crystal; space group; case; method; remark; result; measured
Co2Ge; Pnma; +2% biaxial strain in the (010) plane, other dimensions held; vdW-DF2; -; magnetization M 0.41 μB/atom; -
Al1 As2 Ga1; P3m1; -; GW (G₀W₀@PBEsol); -; calculated E_g (direct) 1.741 eV; -
Cl4 Cs6 O1; R-3c; under biaxial strain of -2% in the (0001) plane; HSE06@PBE; -; calculated bandgap 3.42 eV; -
YMnO3; R3; -; revPBE; not the ground state; magnetization M 0.20 μB/atom; YMnO3 (hexagonal, P63cm): saturation moment per atom = 0.04 μB (in a saturating field, average per Mn over oxygen-deficient strained film on Al2O3 with coexisting ferromagnetic and antiferromagnetic regions, SQUID magnetometry)